PdPt2AgO6 [#65], +2.4% equibiaxial strain in (001) / AM05 / D(E) averaged from about 0.2 eV below to about 0.2 eV above EF 0.392 states/eV per atom / E_strained − E_unstrained 14.10 meV per atom / mean in-plane stress (negative in compression) 7.876 GPa
LaAu4Ga3 [#123] / DFT-PBEsol / D(E) averaged from about 0.2 eV below to about 0.2 eV above EF 0.488 states/eV per atom
Y2BiO2 [#139] / HLE17 / D(E) averaged from about 0.2 eV below to about 0.2 eV above EF 0.134 states/eV per atom
Tl2InBi3 [P4/mmm] / DFT-PBEsol / D(E) averaged from about 0.2 eV below to about 0.2 eV above EF 0.452 states/eV per atom
Ag5Au2 [#12], +2% (100) biaxial strain, out-of-plane dimension fixed / DFT (r2SCAN) / D(E) averaged from about 0.2 eV below to about 0.2 eV above EF 0.267 states/eV per atom / E_strained − E_unstrained 10.02 meV per atom / mean in-plane stress (negative in compression) 4.412 GPa
Pt3Se4Te2 [#8], pressure: 4.5 GPa / r2SCAN+D3(BJ) / D(E) averaged from about 0.2 eV below to about 0.2 eV above EF 0.296 states/eV per atom
In2Te [#63], pressure: 2 GPa / rev-vdW-DF2 / D(E) averaged from about 0.2 eV below to about 0.2 eV above EF 0.420 states/eV per atom
Bi-I, +1% equibiaxial strain in (10-10) / WC / D(E) averaged from about 0.2 eV below to about 0.2 eV above EF 0.128 states/eV per atom / E_strained − E_unstrained 1.248 meV per atom / mean in-plane stress (negative in compression) 0.555 GPa
PbHg4S5 [#139], pressure: 2 GPa / DFT (LDA) / D(E) averaged from about 0.2 eV below to about 0.2 eV above EF 0.271 states/eV per atom
NbV2Sn [Ama2] / r2SCAN+D3(BJ) / D(E) averaged from about 0.2 eV below to about 0.2 eV above EF 1.150 states/eV per atom
LaV2Si2C [#123] / WC / D(E) averaged from about 0.2 eV below to about 0.2 eV above EF 0.606 states/eV per atom
Ca2MgAu4Ga3 [#115] / DFT-PBEsol / D(E) averaged from about 0.2 eV below to about 0.2 eV above EF 0.442 states/eV per atom
NbPt3 [#139] / DFT (LDA) / D(E) averaged from about 0.2 eV below to about 0.2 eV above EF 0.529 states/eV per atom / mean Fermi velocity ⟨vF⟩ 4.565 10⁵ m/s
NiIn2AlO6 [#146] / r2SCAN-L / D(E) averaged from about 0.2 eV below to about 0.2 eV above EF 0.391 states/eV per atom / spin polarization near the Fermi level 100 % / largest atomic spin magnetic moment 0.907 μB
BaIr2Ga5 [Immm], on the lattice of BaNi2Ga5 / DFT (r2SCAN) / D(E) averaged from about 0.2 eV below to about 0.2 eV above EF 0.401 states/eV per atom / G_Hill 42.25 GPa / Hill Young's modulus EH 111.7 GPa / Hill-averaged Poisson ratio 0.322 / polycrystalline longitudinal sound velocity 4.024 km s⁻¹ / transverse sound velocity vt of the polycrystalline aggregate 2.061 km s⁻¹
Cr2Ir [#227] / DFT (r2SCAN) / D(E) averaged from about 0.2 eV below to about 0.2 eV above EF 0.679 states/eV per atom
ZnNbF6 [#225], -1.5% equibiaxial strain in (001) / DFT-PBEsol (remark: doubtful: the average over energy may be far from the value at the Fermi level itself, and can even change the other way) / D(E) averaged from about 0.2 eV below to about 0.2 eV above EF 1.800 states/eV per atom
LuNi2 Laves phase [#227] / LAK / D(E) averaged from about 0.2 eV below to about 0.2 eV above EF 0.613 states/eV per atom
Ti4IrCo [#123], shear strain of +2.4% between the [100] and [001] directions / DFT-PBEsol / D(E) averaged from about 0.2 eV below to about 0.2 eV above EF 0.628 states/eV per atom / spin polarization near the Fermi level 2.04 % / E_strained − E_unstrained 2.323 meV per atom / shearing stress (τ) 2.183 GPa
MgCuSTe [P4/mmm] / AM05 / D(E) averaged from about 0.2 eV below to about 0.2 eV above EF 0.420 states/eV per atom / mean Fermi velocity ⟨vF⟩ 5.285 10⁵ m/s
Ca3Cu4In2 [C2/m] / DFT-PBEsol / D(E) averaged from about 0.2 eV below to about 0.2 eV above EF 0.584 states/eV per atom
Ca2ZnSb2 [#12], +2% equibiaxial strain in (010) / N12 / D(E) averaged from about 0.2 eV below to about 0.2 eV above EF 0.200 states/eV per atom
K2MoBr5I [#107] / DFT (r2SCAN) / D(E) averaged from about 0.2 eV below to about 0.2 eV above EF 0.283 states/eV per atom / spin polarization near the Fermi level 100 % / largest atomic spin magnetic moment 1.746 μB
HfRhPdZn [#119] / OFR2 / D(E) averaged from about 0.2 eV below to about 0.2 eV above EF 0.310 states/eV per atom / mean Fermi velocity ⟨vF⟩ 6.555 10⁵ m/s
AlW4 [I4/m] / WC / D(E) averaged from about 0.2 eV below to about 0.2 eV above EF 0.491 states/eV per atom
V9Ir [#12] / DFT-PBEsol / D(E) averaged from about 0.2 eV below to about 0.2 eV above EF 1.155 states/eV per atom
Sc4AsS4 [#12], [100] axis strained uniaxially by +3% / DFT (LDA) / D(E) averaged from about 0.2 eV below to about 0.2 eV above EF 0.279 states/eV per atom
TaPtS2Te2 [#10] / rev-vdW-DF2 / D(E) averaged from about 0.2 eV below to about 0.2 eV above EF 0.531 states/eV per atom
Sc5Sb4O [Immm] / DFT-PBEsol (remark: doubtful: it relaxed to a cell whose proportions differ from the given one's by over 8%) / D(E) averaged from about 0.2 eV below to about 0.2 eV above EF 0.504 states/eV per atom
V4ZnC2As [#187], +1.5% [11-20] uniaxial strain, lateral dimensions fixed / hybrid DFT (HSE06) / D(E) averaged from about 0.2 eV below to about 0.2 eV above EF 0.371 states/eV per atom / E_strained − E_unstrained 3.090 meV per atom / uniaxial stress σ (positive in tension) 5.348 GPa
Ca6Cd2N [#225], -0.5% equibiaxial strain in (111) / PBEsol+D3(BJ) / D(E) averaged from about 0.2 eV below to about 0.2 eV above EF 0.837 states/eV per atom
CdSnS [#63], pressure: 1 GPa / DFT (LDA) / D(E) averaged from about 0.2 eV below to about 0.2 eV above EF 0.264 states/eV per atom